C2H8CdN2O4Te2 in P21/c (P = 8 GPa) was studied in r²SCAN, where its calculated minimum vertical band gap equals 2.356 eV. Within TASK, CuGaO6Si2 in R3 (under biaxial strain of -1% in the (0001) plane) is found to have a calculated minimum vertical band gap of 1.649 eV. Within HSE06+D3, C4H5N3Se in P-1 is found to have a calculated minimum vertical band gap of 4.733 eV. Within DD-RSH-CAM, C10H8N2O2S in P-1 is found to have a calculated minimum vertical band gap of 4.996 eV. C2H6Cl2SO in P21 (P = 6 GPa) was studied in DD-r²SCANH, where its calculated minimum vertical band gap equals 4.657 eV. Cd2Pb3S6Sn in P3m1 was studied in LDA, where its calculated minimum vertical band gap equals 0.419 eV. Within HSE06@PBE, BaO6PbSn2 in Pmm2 is found to have a calculated minimum vertical band gap of 3.407 eV. Within HSE06+D3, S in Cmcm (at 6 GPa) is found to have a calculated minimum vertical band gap of 1.484 eV and a m_h* (harmonic average over directions) of 0.394 m_0. Within sX-LDA, HfSe10Sn4 in P-3m1 is found to have a calculated minimum vertical band gap of 1.371 eV. Pt3S3Se2Te in P3m1 (under biaxial strain of -3% in the (0001) plane) was studied in HSE06+D3(BJ) (remark: doubtful), where its calculated minimum vertical band gap equals 1.378 eV. AgGaHg2Te4 in I-4 was studied in HSE06, where its calculated minimum vertical band gap equals 0.459 eV. Within r²SCANh, H2O6P2Zr in P-3m1 (under biaxial strain of +1.6% in the (0001) plane) is found to have a calculated minimum vertical band gap of 5.648 eV.